Q: What does DD-r2SCAN give for a vacancy–Ti defect pair (VO–TiHf) in monoclinic hafnium(IV) oxide in P2_1/c (at the O site with 3 Hf neighbors (average distance 2.08 Å), spin moment 2 μB in the 0 charge state and 1 μB in the -1 charge state, with the -1 charge state in a metastable structure) (remark: such values missed their lab check)?
A: The emission width at 0 K (electron capture at charge 0) is 0.44 eV.

Q: What does HSE06 hybrid DFT give for a C–Al defect pair (C_i–Al_Si) in elemental silicon-I (total magnetic moment 1 μB for q = 0 and 0 μB for q = -1, metastable configuration at q = 0) (remark: such values missed their lab check)?
A: The emission width at 0 K (electron capture at charge 0) is 0.13 eV and the emission width at 0 K (hole capture at charge -1) is 0.13 eV.

Task: estimate the DD-r2SCAN result for a vacancy–Ge defect pair (VC–GeSi) in 4H-carborundum in P6_3mc (hk pair with h on the Si sublattice and k on the C sublattice, net magnetic moment 0 μB when the charge is +2 and 1 μB when it is +1) (remark: such values missed their lab check).
Answer: emission width at 0 K (hole capture at charge +1) 0.40 eV

Q: What does HSE06 hybrid DFT give for Ca on Al's site next to a vacancy of N in wurtzite AlN in P63mc (net spin 0 μB at charge 0 and 1 μB at charge -1) (remark: such values missed their lab check)?
A: The emission width at 0 K (hole capture at charge -1) is 0.53 eV.

Task: estimate the r2SCAN meta-GGA result for an O vacancy defect (VO) in ceria (ceric oxide) (net magnetization 1 μB (q = +1), 2 μB (q = 0)) (remark: such values missed their lab check).
Answer: emission width at 0 K (hole capture at charge 0) 0.28 eV

Q: What does r2SCAN meta-GGA give for a C substitutional on O (CO) in hafnium zirconate in Pc (on the O sublattice with 1 Hf and 2 Zr neighbours, average bond length 2.11 Å, total magnetization 1 μB for q = +1 and 0 μB for q = 0, in a metastable structure at q = +1) (remark: one charge is never the lowest (negative U); the host also self-traps holes; such values missed their lab check)?
A: The emission width at 0 K (hole capture at charge 0) is 0.51 eV.

Task: estimate the r2SCAN meta-GGA result for a Cr substitutional on Zn (CrZn) in zinc-blende ZnSe (net magnetization 3 μB (q = +1), 4 μB (q = 0)) (remark: such values missed their lab check).
Answer: emission width at 0 K (electron capture at charge +1) 0.17 eV and emission width at 0 K (hole capture at charge 0) 0.15 eV

Task: estimate the r2SCAN meta-GGA result for In on Ge's site next to In on Ge's site in diamond-cubic Ge in Fd-3m (net spin 0 μB at charge 0 and 1 μB at charge -1) (remark: the pair isn't bound at some charges; such values missed their lab check).
Answer: emission width at 0 K (electron capture at charge 0) 0.10 eV and emission width at 0 K (hole capture at charge -1) 0.03 eV

Q: What does r2SCAN meta-GGA give for an oxygen divacancy (VO–VO) in α-aluminum(III) oxide in R-3c (net magnetization 1 μB (q = +3), 0 μB (q = +2)) (remark: one charge is never the lowest (negative U); a lower electronic state was found; the pair isn't bound at some charges; such values missed their lab check)?
A: The emission width at 0 K (electron capture at charge +3) is 0.69 eV.

Task: estimate the HISS result for a Co substitutional on Ti (CoTi) in rutile titanium(IV) oxide in P4_2/mnm (net magnetization 4 μB (q = -1), 3 μB (q = -2)) (remark: the spin is unsure; depends on the cell's size; such values missed their lab check).
Answer: emission width at 0 K (electron capture at charge -1) 0.61 eV

Q: What does HSE06 hybrid DFT give for a N substitutional on O (NO) in quartz-type germanium(IV) oxide (net magnetization 2 μB (q = +1), 1 μB (q = 0)) (remark: the same atoms are lower as another defect; such values missed their lab check)?
A: The emission width at 0 K (electron capture at charge +1) is 0.60 eV.

Task: estimate the HISS result for a Na substitutional on Ga (NaGa) in beta-gallium sesquioxide (Ga sublattice position coordinated by 6 O atoms, mean separation 2.00 Å, total spin magnetization 1 μB (charge state -1), 0 μB (charge state -2)) (remark: the host also self-traps holes; such values missed their lab check).
Answer: emission width at 0 K (hole capture at charge -2) 0.55 eV

Task: estimate the HISS result for a Tc substitutional on Zr (TcZr) in m-zirconium(IV) oxide (net magnetization 1 μB (q = -4), 0 μB (q = -5)) (remark: one charge is never the lowest (negative U); the host also self-traps holes; such values missed their lab check).
Answer: emission width at 0 K (hole capture at charge -5) 0.52 eV

Q: What does DD-r2SCAN give for a vacancy of O in ZrSiO4 in I41/amd (net spin 1 μB at charge -1 and 0 μB at charge -2, in a metastable form at charge -1) (remark: the spin is unsure; a lower electronic state was found; such values missed their lab check)?
A: The emission width at 0 K (hole capture at charge -2) is 0.52 eV.

Q: What does DD-r2SCAN give for Cu on In's site in zinc-blende InP in F-43m (net spin 2 μB at charge 0 and 1 μB at charge -1) (remark: such values missed their lab check)?
A: The emission width at 0 K (electron capture at charge 0) is 0.11 eV and the emission width at 0 K (hole capture at charge -1) is 0.10 eV.

Q: What does DD-r2SCAN give for a W substitutional on Ga (WGa) in zinc-blende gallium monoarsenide in F-43m (net magnetization 2 μB (q = +1), 1 μB (q = 0)) (remark: the spin is unsure; such values missed their lab check)?
A: The emission width at 0 K (electron capture at charge +1) is 0.09 eV and the emission width at 0 K (hole capture at charge 0) is 0.09 eV.

Task: estimate the DD-r2SCAN result for Fe on Ga's site next to a vacancy of N in wurtzite GaN in P63mc (net spin 4 μB at charge +2 and 5 μB at charge +1) (remark: such values missed their lab check).
Answer: emission width at 0 K (electron capture at charge +2) 0.38 eV

Q: What does r2SCAN meta-GGA give for a Zr substitutional on Y (ZrY) in bixbyite yttrium sesquioxide (at the Y site with 6 O neighbors (average distance 2.28 Å), spin moment 1 μB in the 0 charge state and 0 μB in the -1 charge state, with the 0 charge state in a metastable structure) (remark: the host also self-traps holes; such values missed their lab check)?
A: The emission width at 0 K (hole capture at charge -1) is 0.49 eV.

Task: estimate the HSE06 hybrid DFT result for a H–Si defect pair (H_i–Si_N) in beta-trisilicon tetranitride (at the N site with 3 Si neighbors (average distance 1.74 Å), spin moment 1 μB in the -1 charge state and 0 μB in the -2 charge state, with the -2 charge state in a metastable structure) (remark: one charge is never the lowest (negative U); the pair isn't bound at some charges; such values missed their lab check).
Answer: emission width at 0 K (hole capture at charge -2) 0.54 eV

Q: What does r2SCAN meta-GGA give for substitutional copper on the boron site in zinc blende boron monoarsenide (total spin moment of 2 μB in the 0 charge state and 1 μB in the -1 charge state) (remark: the spin is unsure; such values missed their lab check)?
A: The emission width at 0 K (electron capture at charge 0) is 0.09 eV and the emission width at 0 K (hole capture at charge -1) is 0.07 eV.

Q: What does DD-r2SCAN give for a vacancy–Cu defect pair (VO–CuZn) in wurtzite zinc monoxide in P6_3mc (net magnetization 1 μB (q = +2), 0 μB (q = +1)) (remark: such values missed their lab check)?
A: The emission width at 0 K (hole capture at charge +1) is 0.45 eV.

Task: estimate the DD-r2SCAN result for a substitutional Ti atom (TiC) in diamond (carbon) (net magnetization 0 μB (q = 0), 1 μB (q = -1)) (remark: such values missed their lab check).
Answer: emission width at 0 K (electron capture at charge 0) 0.20 eV